Simulation summary

According to ωB97X-D3(BJ), the protonolysis reaction YCl3(g) + CH3OH(g) → Y(CH3O)Cl2(g) + HCl(g) has a Y-O distance (new bond in the first product) of 1.98 Å, a Y-O Mayer bond order (new bond in the first product) of 0.95, a Hirshfeld charge on the Y in the first product of 0.91 e, a H-Cl distance (new bond in the second product) of 1.28 Å and a H-Cl Mayer bond order (new bond in the second product) of 0.99.
According to ωB97X-D3(BJ), gaseous Y(OEt)3 (name: triethoxoyttrium) has a Y-O distance (center to ligand) of 2.038 Å, a smallest O-Y-O angle of 119 degrees and a largest O-Y-O angle of 120 degrees.